Simulation summary

tetragonal ordered Hf$_{0.5}$Zr$_{0.5}$O$_{2}$ (I4$_{1}$/a) (+1% biaxial strain in the (001) plane, other dimensions held) was studied in GGA-PBEsol (remark: without LO-TO splitting), where its highest phonon wavenumber at q = 0 (without LO–TO splitting) equals 684 cm^-1.
Within HSE, tetragonal Au$_{5}$NiSb (P4/mmm) (on the lattice of Au5NiAs) (remark: doubtful) is found to have an aggregate shear-wave velocity V$_{S}$ of 1.226 km s⁻¹ and a θ$_{D}$ from elastic constants of 158.9 K.
Within r²SCAN, Fe3Pt2Ni3 (R3m) is found to have a magnetization M of 1.47 μ_B/atom.
Within OFR2, trigonal Nb$_{4}$Al$_{2}$BC (P312) (remark: doubtful: it includes the strain energy of another functional's geometry) is found to have a ΔE$_{f}$ of -0.55 eV/atom.
tetragonal Ca$_{6}$SiGeO$_{2}$ (P4/mmm) was studied in HISS, where its elastic stiffness coefficient c$_{33}$ equals 143.5 GPa, its elastic stiffness coefficient c$_{44}$ equals 57.61 GPa, its Voigt-Reuss-Hill Poisson ratio ν$_{VRH}$ equals 0.161, its longitudinal sound velocity v$_{l}$ (polycrystalline) equals 6.926 km s⁻¹, its aggregate shear-wave velocity V$_{S}$ equals 4.404 km s⁻¹ and its θ$_{D}$ from elastic constants equals 524.4 K.
Within r2SCAN+rVV10, alpha-CF$_{4}$ (C2/c) (+1.5% biaxial strain in the (001) plane) is found to have an elastic strain energy of 0.349 meV per atom and a ⟨σ$_{∥}$⟩ (tension positive) of 0.290 GPa.
tetragonal La$_{2}$Pd$_{4}$Ga$_{3}$Si (P$\bar{4}$m2) was studied in GGA-PBEsol, where its ΔE$_{f}$ equals -0.86 eV/atom.
IrN2 (P21/c) (-2.25% biaxial strain in the (100) plane) was studied in GGA-PBEsol, where its calculated lowest direct band-gap energy E$_{dir}$ equals 0.970 eV.
Within optB88-vdW, monoclinic K$_{2}$AuGaF$_{6}$ (C2/m) (remark: doubtful: it includes the strain energy of another functional's geometry) is found to have a ΔE$_{f}$ of -2.45 eV/atom.
YLuAl2O6 (#123) (on the lattice of LaLuAl2O6) was studied in HSE, where its calculated band gap E$_{g}$ equals 4.43 eV.
orthorhombic Co$_{5}$Al$_{7}$ (Amm2) (+4.5% shear strain between [100] and [010]) was studied in GGA-PBEsol, where its average nearest-neighbour interatomic distance equals 2.400 Å, its distance from aluminum to the closest atom in its first coordination shell equals 2.349 Å and its largest Al–ligand distance in the first coordination shell equals 2.874 Å.
trigonal MgCd$_{3}$SeTe$_{3}$ (P3m1) (-3.6% biaxial strain in the (0001) plane, other dimensions held) was studied in HSE, where its average nearest-neighbour interatomic distance equals 2.694 Å, its distance from magnesium to the closest atom in its first coordination shell equals 2.712 Å and its largest Mg–ligand distance in the first coordination shell equals 2.736 Å.
hexagonal Re$_{2}$GaC (P6$_{3}$/mmc) (at 10 GPa) was studied in LDA, where its electronic DOS in a window of about ±0.2 eV centered on the Fermi energy equals 0.787 states/eV per atom.
Within HSE03, orthorhombic FeAu$_{2}$In (Pmmm) (+3% uniaxial strain along [100]) is found to have an electronic DOS in a window of about ±0.4 eV centered on the Fermi energy of 0.338 states/eV per atom, a largest local spin magnetic moment μ$_{spin}$ of 3.397 Bohr magnetons, an elastic strain energy of 0.814 meV per atom and a σ$_{uniaxial}$ (tensile > 0) of 0.947 GPa.
Cd2GeO4 (I-42d) was studied in GGA-PBEsol, where its incompressibility equals 78 GPa.
trigonal CoTiN$_{2}$ (P3m1) was studied in r2SCAN+rVV10, where its calculated band gap E$_{g}$ equals 0.00 eV.
tetragonal ordered Sn$_{0.5}$Ge$_{1.5}$Pb$_{3}$ (I$\bar{4}$m2) was studied in v2-sregTM, where its calculated band gap E$_{g}$ equals 0.00 eV.
orthorhombic BiH$_{3}$ (Ama2) was studied in HSE06+D3(BJ), where its V/N equals 16.7 Å3/atom.
Within HSE, tetragonal Ti$_{4}$W$_{5}$ (I4/mmm) (+1.2% uniaxial strain along [100]) is found to have a calculated band gap E$_{g}$ of 0.00 eV.
PbZrO3 (Pbam) (+1% biaxial strain in the (001) plane) was studied in PET-OMat-S (machine-learned potential), where its elastic strain energy equals 1.833 meV per atom and its ⟨σ$_{∥}$⟩ (tension positive) equals 1.927 GPa.
Within r²SCAN, hexagonal MoAu$_{5}$ (P$\bar{6}$2m) (-1% biaxial strain in the (0001) plane) is found to have a unit cell dimension a of 4.899 Å, a c-axis lattice parameter of 4.917 Å, a density of 17.56 g/cm³, an average nearest-neighbour interatomic distance of 2.786 Å, a distance from gold to the closest atom in its first coordination shell of 2.744 Å and a largest Au–ligand distance in the first coordination shell of 2.965 Å.
orthorhombic Sc$_{4}$CoCu$_{3}$ (Pmm2) was studied in PET-OMat-S (machine-learned potential), where its V/N equals 17.3 Å3/atom.
Au2Ag2In (C2/c) was studied in PET-OMat-S (machine-learned potential), where its lowest optical phonon frequency at Γ (imaginary shown as negative) equals 43.76 cm^-1.
trigonal Ga$_{6}$TeSe$_{2}$S$_{3}$ (P3m1) (+1% uniaxial strain along [1-100]) was studied in HSE06+D3, where its unit cell dimension a equals 3.752 Å, its c-axis lattice parameter equals 24.24 Å, its density equals 4.523 g/cm³, its average nearest-neighbour interatomic distance equals 2.419 Å, its distance from tellurium to the closest atom in its first coordination shell equals 2.577 Å and its largest Te–ligand distance in the first coordination shell equals 2.580 Å.